Computed values

## La2CCl (R-3m), r2SCAN structure
r²SCAN + SOC results
areal ballistic conductance for transport normal to the (0001) plane: 0.186 ×10¹⁵ S/m²
areal ballistic conductance for transport normal to the (10-10) plane: 0.417 ×10¹⁵ S/m²
areal ballistic conductance for transport normal to the (11-20) plane: 0.424 ×10¹⁵ S/m²
areal ballistic conductance for transport normal to the (10-11) plane: 0.413 ×10¹⁵ S/m²

## the reaction SiCl2F2* → SiCl2F* + F* on Si-terminated Mo5Si3(110)
optB88-vdW//rev-vdW-DF2 results
remark: not checked against measurements
surface reaction energy ΔE, each adsorbate in its own cell: -0.54 eV

## a-SiO2, one NO molecule, at the minimum-energy site of one simulation cell, centre 2.97 Å from the closest atom of the guest-free glass, closest contact N···O = 2.87 Å
r²SCAN+rVV10 results
remark: not checked against measurements; a learned potential made the glass; the search can miss sites where the gas takes an electron or reacts
binding energy of the dissolved species in the host (free gas as zero, negative if bound): -0.31 eV
zero-point energy correction to the solution energy: 0.03 eV

## P21/c HfO2 with 6.25% of the cations replaced by Si, lattice-matched to the polar phase's (111) plane under -1% biaxial strain, own minimum-energy orientation, cation disorder from a single Hf30Si2O64 SQS
r²SCAN+rVV10 results
remark: the monoclinic phase is strongly distorted
density: 9.754 g/cm³
effective polar phonon frequency ω_eff: 299 cm⁻¹